1. monoclinic WAs2 (tungsten diarsenide) [C2/m], +3% strain along the [100] axis, no transverse cell relaxation: PET-OMat-S (machine-learned potential) energy relative to the unstrained structure 10.89 meV per atom, uniaxial tensile stress (negative in compression) 6.430 GPa
2. In2GaAsSb2 [Pmn21], +2.4% uniaxial strain along [100]: PET-OMat-S (machine-learned potential) energy relative to the unstrained structure 3.349 meV per atom, uniaxial tensile stress (negative in compression) 1.394 GPa
3. trigonal EuAl2Si2 [P-3m1], uniaxial [0001] strain of +1.5%: PET-OMat-S (machine-learned potential) energy relative to the unstrained structure 1.190 meV per atom, uniaxial tensile stress (negative in compression) 1.269 GPa
4. orthorhombic GeSi2O6 [C222], uniaxial [001] strain of +1.6%: vdW-DF-cx energy relative to the unstrained structure 0.786 meV per atom, uniaxial tensile stress (negative in compression) 1.093 GPa
5. monoclinic Pb2P2S7 [C2], uniaxial [001] strain of +1%: PET-OMat-S (machine-learned potential) (remark: doubtful: it relaxed to a cell whose proportions differ from the given one's by over 8%) energy relative to the unstrained structure 0.206 meV per atom, uniaxial tensile stress (negative in compression) 0.233 GPa
6. monoclinic Sc5InN6 [C2/m], +1% biaxial strain parallel to (001): PET-MAD-S 1.6+D3(BJ) (machine-learned potential) energy relative to the unstrained structure 2.925 meV per atom, ⟨σ_∥⟩ (tension positive) 4.014 GPa
7. body-centered tetragonal zinc oxide, +1% biaxial strain parallel to (001): PET-MAD-S 1.6 (machine-learned potential) energy relative to the unstrained structure 1.041 meV per atom, ⟨σ_∥⟩ (tension positive) 1.369 GPa
8. half-Heusler YNiBi [F-43m], +3% biaxial strain in the (001) plane, other dimensions held: r²SCAN+rVV10 energy relative to the unstrained structure 26.13 meV per atom, ⟨σ_∥⟩ (tension positive) 5.857 GPa
9. Sc3AlN4 [R-3m], +1.5% biaxial strain in the (10-10) plane, other dimensions held: DFT (PBEsol) energy relative to the unstrained structure 7.364 meV per atom, ⟨σ_∥⟩ (tension positive) 7.681 GPa
10. hexagonal TiSiO4 (titanium orthosilicate) [P-6m2], uniaxial [11-20] strain of -0.5%: PET-OMat-S (machine-learned potential) energy relative to the unstrained structure 0.121 meV per atom, uniaxial tensile stress (negative in compression) -0.383 GPa
11. L10 AuAg [P4/mmm], +1% biaxial strain parallel to (100): SevenNet-l3i5 (machine-learned potential) energy relative to the unstrained structure 1.145 meV per atom, ⟨σ_∥⟩ (tension positive) 1.042 GPa
12. trigonal Ga2AlP2As [P3m1], +2% strain along the [1-100] axis, no transverse cell relaxation: MACE-MPA-0 (machine-learned potential) energy relative to the unstrained structure 3.776 meV per atom, uniaxial tensile stress (negative in compression) 2.762 GPa